Calculated properties

MoW3S5Se3 [Cm, #8], point defect P_{S} (site 5 of 5), 20% P; GFN1-xTB (tight binding); calculated gap between filled and empty levels: 0.000 eV
B2Al3P4As [R3m], neutral P vacancy (site 3 of 4), 40-atom cell; AM05 (remark: doubtful: the moment doesn't fit the electron count, so bands are partly filled on this k-mesh); calculated gap between filled and empty levels: 0.000 eV
CdZn3O4 [P3m1], N substituting for O (site 1 of 4), 6.25% N; PBEsol+D3(BJ); calculated gap between filled and empty levels: 0.000 eV
Cd4SSe2Te [Pm, #6]; LDA; calculated gap between filled and empty levels: 0.034 eV
In6As5N [P31m], Sn substituting for In (site 2 of 3), 1 in 18; r²SCAN; calculated gap between filled and empty levels: 0.000 eV
double perovskite MoNiSr2O6 [I4/m, #87], point defect N_{O} (4-fold site), 8.33% N; PW91; calculated gap between filled and empty levels: 0.000 eV
GeSi9 [R3m], neutral Si vacancy (site 4 of 9), 30-atom cell; GFN1-xTB (tight binding) (remark: doubtful: this method may have relaxed the cell to another structure than the given one); calculated gap between filled and empty levels: 0.000 eV
Ga3InS4 [P3m1, #156], point defect Sn_{Ga} (site 1 of 3), 1 in 12; LDA; calculated gap between filled and empty levels: 0.000 eV
WMoSe2Te2 [P-6m2], Bi substituting for Mo, 1 in 4; rev-vdW-DF2; calculated gap between filled and empty levels: 0.000 eV
laitakarite (Bi4Se3), point defect N_{Se} (3-fold site), 1 in 12; PBE+D3(BJ); calculated gap between filled and empty levels: 0.000 eV
Ge2BiSb3Te8 [Pm], neutral Sb-on-Ge antisite (site 1 of 2), 28-atom cell; rev-vdW-DF2; calculated gap between filled and empty levels: 0.000 eV
SnGe7 [I-42m], neutral Ge vacancy (site 3 of 3), 32-atom cell; r²SCAN; calculated gap between filled and empty levels: 0.000 eV